DFT results

Crystal & Symmetry & Functional & Density of states within about 0.2 eV of the Fermi energy [states/eV per atom] \\
\hline
orthorhombic LaAuZn$_{2}$Si & No. 44 & DFT (PBEsol) & 0.354 \\